Task: estimate the r2SCAN+rVV10 result for a short-circuited SrIrO3/PbZr0.5Ti0.5O3/SrIrO3 (001) capacitor with a tetragonal P4mm film and IrO2-terminated electrodes (17 cation planes thick, ending in PbO, ordered alloy, cubic perovskite SrIrO3 strained to fit the film, abrupt single-domain model) (remark: the same calculation in HSE06 missed its lab check; sensitive to spin).
Answer: n-type Schottky barrier with polarisation pointing away from the interface 2.02 eV, electron injection barrier at the electrode to which the polarization points 0.81 eV, hole SBH at the interface on the tail side of the polarization vector 0.80 eV and p-type Schottky barrier with polarisation pointing towards the interface 2.01 eV

Task: estimate the RPBE on r2SCAN+rVV10 geometries result for a short-circuited SrRuO3/KNbO3/SrRuO3 (001) capacitor with a tetragonal P4mm film and SrO-terminated electrodes (single-domain NbO2-terminated slab, 17 cation layers thick, cubic perovskite SrRuO3 constrained to the slab's in-plane lattice, abrupt contacts) (remark: the same calculation in HSE06 missed its lab check; carriers spilled into the film in r2SCAN+rVV10, so barriers and fields reflect a pinned band edge, not the interface).
Answer: n-type Schottky barrier with polarisation pointing away from the interface 0.05 eV, electron injection barrier at the electrode to which the polarization points -0.50 eV, hole SBH at the interface on the tail side of the polarization vector 1.59 eV and p-type Schottky barrier with polarisation pointing towards the interface 2.14 eV

Q: What does PBEsol with a finer k-mesh on r2SCAN+rVV10 geometries give for a shorted capacitor of polar (Pca21) Hf0.5Zr0.5O2 (001) between Si-ended CoSi2(001) electrodes (16 cation planes thick, ordered alloy, fluorite-type CoSi2 strained to fit the film, abrupt single-domain model, polarization counted from cubic fluorite) (remark: the same calculation in HSE06 missed its lab check; the electrode is strained by up to 5.1%)?
A: The n-type Schottky barrier with polarisation pointing away from the interface is 1.28 eV, the electron injection barrier at the electrode to which the polarization points is 1.27 eV, the hole SBH at the interface on the tail side of the polarization vector is 2.74 eV and the p-type Schottky barrier with polarisation pointing towards the interface is 2.75 eV.

Q: What does r2SCAN+rVV10 give for a zero-bias MIM junction of FE Hf0.5Zr0.5O2(001) (Pca2_1) with W(110) on both sides (8 cation planes thick, ordered alloy, bcc W strained to fit the film, abrupt single-domain model, polarization counted from cubic fluorite, with Nb in place of all the outermost cations and 1/2 O added for each outermost cation at its top interface, polarized away from the top interface) (remark: the same calculation in HSE06 missed its lab check)?
A: The n-type Schottky barrier with polarisation pointing away from the interface is 1.72 eV, the electron injection barrier at the electrode to which the polarization points is 1.93 eV, the hole SBH at the interface on the tail side of the polarization vector is 2.91 eV and the p-type Schottky barrier with polarisation pointing towards the interface is 2.70 eV.

Q: What does PBEsol in Quantum ESPRESSO on r2SCAN+rVV10 geometries give for a wurtzite AlN(0001) capacitor with short-circuited Pt(111) electrodes (monodomain ferroelectric 8 cation layers thick, fcc Pt constrained to its in-plane lattice, abrupt interfaces) (remark: the same calculation in HSE06 missed its lab check; an electrode reconstructed)?
A: The n-type Schottky barrier with polarisation pointing away from the interface is 2.96 eV, the electron injection barrier at the electrode to which the polarization points is 2.93 eV, the hole SBH at the interface on the tail side of the polarization vector is 1.24 eV and the p-type Schottky barrier with polarisation pointing towards the interface is 1.27 eV.

Task: estimate the LDA on r2SCAN+rVV10 geometries result for a zero-bias MIM junction of FE Hf0.5Zr0.5O2(111) (Pca2_1) with Ru(0001) on both sides (6 cation planes thick, ordered alloy, hcp Ru strained to fit the film, abrupt single-domain model, polarization counted from cubic fluorite, with Y in place of all the outermost cations and 1/2 O removed for each outermost cation at its top interface, polarized toward the top interface) (remark: the same calculation in HSE06 missed its lab check).
Answer: n-type Schottky barrier with polarisation pointing away from the interface 1.45 eV, electron injection barrier at the electrode to which the polarization points 1.70 eV, hole SBH at the interface on the tail side of the polarization vector 2.45 eV and p-type Schottky barrier with polarisation pointing towards the interface 2.20 eV

Task: estimate the TASK on r2SCAN+rVV10 geometries result for a shorted capacitor of wurtzite Al0.67Sc0.33N (0001) between Ti-ended TiN(111) electrodes (8 cation planes thick, ordered alloy with zigzag chains of the rarer cation, rock-salt TiN strained to fit the film, single domain, with 1/3 N added for each outermost cation at its top interface, polarized away from the top interface) (remark: the same calculation in HSE06 missed its lab check; the electrode is strained by up to 5.6%; an interface reacted; carriers spilled into the film in r2SCAN+rVV10, so barriers and fields reflect a pinned band edge, not the interface).
Answer: n-type Schottky barrier with polarisation pointing away from the interface -0.25 eV, electron injection barrier at the electrode to which the polarization points 2.13 eV, hole SBH at the interface on the tail side of the polarization vector 4.35 eV and p-type Schottky barrier with polarisation pointing towards the interface 1.98 eV

Q: What does LDA on r2SCAN+rVV10 geometries give for a short-circuited SrRuO3/PbTiO3/SrRuO3 (001) capacitor with a tetragonal P4mm film and RuO2-terminated electrodes (17 cation planes thick, ending in PbO, cubic perovskite SrRuO3 strained to fit the film, abrupt single-domain model, with Sr in place of all the outermost cations at its top interface, polarized away from the top interface) (remark: the same calculation in HSE06 missed its lab check; sensitive to spin; a band edge is near the Fermi level in r2SCAN+rVV10, so carriers may spill into the film)?
A: The n-type Schottky barrier with polarisation pointing away from the interface is 1.25 eV, the electron injection barrier at the electrode to which the polarization points is -0.06 eV, the hole SBH at the interface on the tail side of the polarization vector is 0.29 eV and the p-type Schottky barrier with polarisation pointing towards the interface is 1.60 eV.